Simulation summary

Within RPBE on r²SCAN geometries, Zr at an W site in a-W₂N (average over sites) (remark: not checked against measurements; a learned potential made the glass; some hops end in hardly any well; some hops differ from the host atom's; sites were chosen for an easy hop of the host's atom) is found to have a vacancy-hop activation energy relative to W self-diffusion (migration barrier difference minus binding energy) of -1.57 eV. An O atom (neighbours Ga at 1.83 Å (which has 3 O), Ga at 1.90 Å (4 O), Zn at 2.04 Å (4 O); 2.46 Å from the defect) at an O vacancy holding two H (charge 0; as two H on metals; the missing O was bonded to 1 In, 2 Ga and 1 Zn; nearest metals Ga at 1.8 Å, Ga at 2.1 Å, In at 2.1 Å, Zn at 2.6 Å and Zn at 3.6 Å) in amorphous In-Ga-Zn-O (In:Ga:Zn = 1:2:1) was studied in DFT (r2SCAN) (remark: such values missed their lab check; a learned potential made the glass), where its C_Q(¹⁷O) equals 5.06 MHz and its EFG tensor asymmetry equals 0.43. the gas-phase dissociation MgCl(SMe)⁻ → Mg(SMe) + Cl⁻ was studied in ωB97M-V//ωB97X-D3(BJ) (remark: not checked against measurements), where its fragmentation energy at 0 K equals 2.12 eV. The reaction O-H* + MoCl5 → O-MoCl4* + HCl at a full inhibitor layer of acetylacetone (enol) (bound by Hacac + OH* → C5H7O2* + H2O; 3.6 per nm²) on amorphous Al₂O₃ film surface with an areal OH density of 7.2/nm² (A = 1.11 nm² per cell) was studied in HSE06-D3(BJ)//r²SCAN+rVV10 (remark: not checked against measurements; a surface atom is drawn up, over an unknown barrier; an unconfirmed saddle; one patch of a glass that a learned potential made; the adsorbed precursor is ionized, so this holds only at about one per cell; the slab has a lower form), where its barrier height measured from the adsorbed state equals 2.04 eV. Within LC-ωPBE-D3(BJ)/SMD//B3LYP-D4, the H₃PO₄-promoted aqueous-phase hydrolysis of the Si-N linkage in the Si(CH₂SiH₃)(OH)₂-NHSiH₃ cluster representing SiCN (3 additional explicit H₂O, etchant at 1 mol L⁻¹, associative reaction path) (remark: this method missed its lab check) is found to have a Gibbs free energy of association of the separated reactants into the reactant complex at 25 °C of 23.7 kJ/mol, a ΔG of TS1 for Si-O bond formation at 25 °C with respect to the separate reactants of 42.4 kJ/mol, a G(first intermediate, adduct) − G(separated reactants) at 25 °C of 26.6 kJ/mol, a free energy of intermediate 2 (an adduct) with respect to the isolated reactants at 25 °C of 21.4 kJ/mol, a ΔG(separated reactants → Si-N cleavage TS3) at 25 °C of 26.9 kJ/mol and a relative Gibbs energy of the post-reaction complex (25 °C, separated reactants as zero) of -32.8 kJ/mol. polar orthorhombic Hf₀.₅Zr₀.₅O₂ whose cation sites are 6.25% Gd and 3.12% Ge, with 1.56% of the O sites vacant to compensate (all stresses relaxed to zero, one SQS model Zr₁₅Hf₁₄Gd₂GeO₆₃, homogeneous (not domain-wall) switching with polar and spacer layers swapped) was studied in DFT (LDA) (remark: the same calculation in r2SCAN+rVV10 missed its lab check; real films switch at far lower fields), where its intrinsic Ec from the steepest slope of the path (forward) equals 9.3 MV/cm and its intrinsic switching field from the maximum slope of the energy path, backward equals 7.8 MV/cm. Within rev-vdW-DF2, an ordered monolayer of the sulfonic acid C18H38O3S (R-SO3H → RSO3* + H*, R = octadecyl, H* on a surface anion) on bare (001)-oriented monoclinic WO₃ surface (3.69 molecules/nm², 2 per cell) (remark: this kind of calculation missed its lab check) is found to have a film thickness from the topmost atom of the uncoated substrate to the topmost atom of the monolayer, ignoring hydrogen of 16.8 Å. An In atom (bonded to 6 O; to 5 O without the defect; 2.97 Å from the defect) at an O vacancy holding two H (charge +2; as one H on metal and a hydroxyl; the missing O was bonded to 1 In and 2 Ga; nearest metals In at 2.0 Å, Ga at 2.2 Å, Ga at 2.2 Å, Ga at 3.2 Å and In at 3.3 Å) in amorphous In-Ga oxide (In:Ga = 1:1) was studied in HSE06 on r²SCAN geometries (remark: such values missed their lab check, which had only other elements; a learned potential made the glass; the structure isn't a minimum in HSE06), where its ¹¹⁵In nuclear quadrupole coupling constant (C_Q) equals -331 MHz.